## L21 Co2FeGe, Si(Ge), 1 out of 8
r2SCAN results
electronic density of states near the Fermi level (within about 0.4 eV): 0.250 states/eV per atom
spin polarisation near the Fermi level: 18.44 %
M_tot per cell: 48 μ_B
largest local spin magnetic moment μ_spin: 3.155 μ_B

## Cu3AgNi2 (P4/mmm)
PBEsol results
electronic density of states near the Fermi level (within about 0.4 eV): 1.116 states/eV per atom

## beta-Ti3Au (Pm-3n), Zn substituting for Ti, 1 in 24
LDA results
remark: doubtful: the average over energy may be far from the value at the Fermi level itself, and can even change the other way
electronic density of states near the Fermi level (within about 0.4 eV): 1.134 states/eV per atom

## LiPtCa2 (Cm)
PBEsol results
electronic density of states near the Fermi level (within about 0.4 eV): 0.542 states/eV per atom

## Ru5Ta (C2/c), neutral Ta(Ru) (next to 10 Ru and 2 Ta), supercell of 36 atoms
r2SCAN results
electronic density of states near the Fermi level (within about 0.4 eV): 0.937 states/eV per atom

## AuYSi (P63mc), Zr(Y), 1 out of 8
HISS results
remark: doubtful
electronic density of states near the Fermi level (within about 0.4 eV): 0.325 states/eV per atom

## Zn2CaBaGe2 (P-3m1), neutral Ca(Ba), supercell of 24 atoms
r2SCAN results
electronic density of states near the Fermi level (within about 0.4 eV): 0.205 states/eV per atom

## W3GeSi5 (Fmm2), Nb(W) (next to 3 Ge and 7 Si), 16.7% Nb substitution
LDA results
electronic density of states near the Fermi level (within about 0.4 eV): 0.217 states/eV per atom

## Cu3Mn3Se8 (R-3m), neutral V(Cu) (4-fold site), supercell of 28 atoms
r2SCAN+rVV10 results
electronic density of states near the Fermi level (within about 0.4 eV): 0.493 states/eV per atom
spin polarisation near the Fermi level: 36.20 %
M_tot per cell: 17.39 μ_B
largest local spin magnetic moment μ_spin: 3.616 μ_B

## CuScY (P31m)
r2SCAN results
electronic density of states near the Fermi level (within about 0.4 eV): 0.705 states/eV per atom

## Y5Si3 (P63/mcm), Co(Si), 1 out of 12
AM05 results
electronic density of states near the Fermi level (within about 0.4 eV): 0.753 states/eV per atom

## Ni9VSc2 (P4/mmm)
HSE06 results
electronic density of states near the Fermi level (within about 0.4 eV): 0.322 states/eV per atom

## NbTi2Zr4N7 (R-3m)
r2SCAN+SOC results
electronic density of states near the Fermi level (within about 0.4 eV): 0.382 states/eV per atom

## Sr2Au3AgGa4 (C222), In substituting for Au (5-fold site), 1 in 9
r2SCAN+SOC results
electronic density of states near the Fermi level (within about 0.4 eV): 0.409 states/eV per atom

## NiFe7 (I4/mmm), Mn(Fe) (site 2 of 3), 1 out of 28
r2SCAN results
electronic density of states near the Fermi level (within about 0.4 eV): 0.547 states/eV per atom
spin polarisation near the Fermi level: -51.70 %
M_tot per cell: 80.04 μ_B
largest local spin magnetic moment μ_spin: 3.277 μ_B

## AlTiSr2O6 (Fm-3m), neutral V(O), supercell of 40 atoms
AM05 results
electronic density of states near the Fermi level (within about 0.4 eV): 0.333 states/eV per atom